Task: estimate the PET-OMat-S (machine-learned potential) result for monoclinic Rb$_{2}$Si$_{2}$Se$_{5}$ (C2/c, No. 15) ((001) in-plane biaxial strain of -3.6%).
Answer: cell volume per atom 34.1 Å³/atom

Q: What does r2SCAN+rVV10 give for PbSe3 (P21/m)?
A: The cell volume per atom is 29.6 Å³/atom.

Q: What does DFT-PBEsol give for MgCdZnHgS4 (I-4)?
A: The cell volume per atom is 22.8 Å³/atom.

Task: estimate the SevenNet-l3i5 (machine-learned potential) result for tetragonal EuCo$_{4}$P$_{3}$ (P4/mmm, No. 123) ((001) in-plane biaxial strain of -2%).
Answer: cell volume per atom 13.8 Å³/atom